{"compound": "Ti2CuC", "space_group": "P63/mmc", "method": "MS-B86bl", "volume [Å³/atom]": 12.9}
{"compound": "V2GaC", "space_group": "R3m", "method": "MACE-MPA-0 (machine-learned potential)", "bulk modulus [GPa]": 163}
{"compound": "Cd3S2Se", "space_group": "R3m", "method": "DFT (r2SCAN)", "density [g/cm³]": 5.015, "mean distance to the nearest neighbour [Å]": 2.562, "lattice constant a [Å]": 4.217, "lattice constant c [Å]": 61.96, "mean distance from the Cd site to its 4 nearest neighbours [Å]": 2.583}
{"compound": "MgZn4SeTe4", "space_group": "R3m", "system": "at 1 GPa", "method": "OFR2", "volume [Å³/atom]": 27.1}
{"compound": "Ti2TaGe2Si4", "space_group": "C222", "method": "optPBE-vdW", "density of states within about 0.2 eV of the Fermi level [states/eV per atom]": 0.322}
{"compound": "Pd8SnGe", "space_group": "C2/m", "method": "PBEsol+DMFT", "largest lasting moment of a d shell in the paramagnet [μB]": 0.021, "largest instantaneous moment of a d shell [μB]": 0.684, "mass enhancement of the quasiparticles": 1.040}
{"compound": "WMoGeSi3", "space_group": "P4/mmm", "method": "PET-OMAD-S (machine-learned potential)", "shear modulus (Hill average) [GPa]": 154.9, "Young's modulus (Hill average) [GPa]": 369.5, "elastic constant C11 [GPa]": 365.7, "elastic constant C12 [GPa]": 115.5, "elastic constant C13 [GPa]": 96.04, "elastic constant C33 [GPa]": 460.4}
{"compound": "In2Al4N3As3", "space_group": "P3m1", "method": "HISS", "density of states within about 0.4 eV of the Fermi level [states/eV per atom]": 0.033}
{"compound": "LuInGa2N4", "space_group": "P3m1", "method": "DFT-PBEsol", "remark": "doubtful", "static dielectric constant": 12.1}
{"compound": "ZrHfCN", "space_group": "I-4m2", "method": "MACE-MPA-0 (machine-learned potential)", "bulk modulus [GPa]": 280}
{"compound": "La2In3Sn", "space_group": "Cm", "method": "PET-OMAD-S (machine-learned potential)", "lowest optical phonon at the zone centre (negative if imaginary) [cm⁻¹]": 52.08}
{"compound": "Ga3AlBAs5", "space_group": "R3m", "method": "hybrid DFT (HSE06)", "calculated band gap [eV]": 0.78}
{"compound": "Hg2Zn3SSe4", "space_group": "R3m", "system": "+2.4% biaxial strain in the (11-20) plane", "method": "PET-OMAD-S (machine-learned potential)", "energy relative to the unstrained cell [meV/atom]": 8.650, "mean in-plane stress, positive in tension [GPa]": 2.365}
{"compound": "Cu2CdSiSTe3", "space_group": "Cm", "method": "optB86b-vdW", "remark": "doubtful: it includes the strain energy of another functional's geometry", "formation energy [eV/atom]": -0.22}
{"compound": "Cd4Zn4S7Se", "space_group": "P3m1", "method": "r2SCAN-L", "remark": "doubtful: it includes the strain energy of another functional's geometry", "formation energy [eV/atom]": -0.81}
{"compound": "Mg2Ge2P3Bi", "space_group": "C2", "method": "HLE16", "hole mass (harmonic mean over directions) [m_e]": 0.289}
{"compound": "Pd", "method": "LAK", "calculated band gap [eV]": 0.00, "experiment": "band gap = 0 eV (a metal, no gap)"}
{"compound": "HgSc4As4Se", "space_group": "R3m", "method": "SCAN+rVV10", "calculated band gap [eV]": 1.58}
{"compound": "Ta5Cr", "space_group": "C2/m", "system": "+2% uniaxial strain along [001], other dimensions held", "method": "HSEsol", "calculated band gap [eV]": 0.00}
{"compound": "CuNiGe3O8", "space_group": "Cm", "method": "PET-OMat-S (machine-learned potential)", "transverse speed of sound in a polycrystal [km/s]": 3.474, "elastic Debye temperature [K]": 523.5}
{"compound": "Ga3AlN3P", "space_group": "P3m1", "method": "DFT-PBEsol", "density of states within about 0.2 eV of the Fermi level [states/eV per atom]": 0.061, "shear modulus (Hill average) [GPa]": 69.63, "Young's modulus (Hill average) [GPa]": 179.6, "elastic constant C11 [GPa]": 230.6, "elastic constant C12 [GPa]": 99.01, "elastic constant C13 [GPa]": 81.57}
{"compound": "NaTlS2", "space_group": "P-6m2", "method": "DFT-PBEsol", "formation energy [eV/atom]": -0.47}
{"compound": "Ta3TiN2", "space_group": "P3m1", "method": "PET-OMat-S (machine-learned potential)", "shear modulus (Hill average) [GPa]": 89.93, "Young's modulus (Hill average) [GPa]": 239.6, "elastic constant C11 [GPa]": 373.7, "elastic constant C12 [GPa]": 153.1, "elastic constant C13 [GPa]": 172.4, "elastic constant C33 [GPa]": 399.5}
{"compound": "K2GeF2Cl4", "space_group": "I4/mmm", "method": "DFT (LDA)", "volume [Å³/atom]": 20.6}
{"compound": "Ag5In", "space_group": "R32", "method": "r2SCAN+SOC", "formation energy [eV/atom]": -0.04}
{"compound": "ZrS", "space_group": "P4/nmm", "method": "GFN1-xTB (tight binding)", "calculated band gap [eV]": 0.00, "experiment": "ZrS (NaCl type, Fm-3m): band gap = 0 eV (a metal, no gap)"}
{"compound": "Ag2CdSiSeTe3", "space_group": "Cm", "system": "-3.6% biaxial strain in the (100) plane", "method": "DFT-PBEsol", "energy relative to the unstrained cell [meV/atom]": 16.56, "mean in-plane stress, positive in tension [GPa]": -2.417}
{"compound": "K2CsOI", "space_group": "P4/mmm", "method": "DFT (LDA)", "calculated smallest direct gap [eV]": 0.344}
{"compound": "MoF3", "space_group": "R-3c", "method": "r2SCAN+rVV10", "remark": "not the ground state; doubtful: it relaxed to a cell whose proportions differ from the given one's by over 8%", "magnetic moment [μB/atom]": 0.75}
{"compound": "Cs2HgGeSe4", "space_group": "I-42m", "method": "SCAN+rVV10", "volume [Å³/atom]": 32.0}
{"compound": "HfZrTa2V4Ge4", "space_group": "I4mm", "method": "BLYP", "density of states within about 0.4 eV of the Fermi level [states/eV per atom]": 0.494}
{"compound": "1T-HfSe2", "space_group": "P-3m1", "system": "+2% uniaxial strain along [0001]", "method": "r2SCAN+D3(BJ)", "energy relative to the unstrained cell [meV/atom]": 0.899, "uniaxial stress, positive in tension [GPa]": 0.617}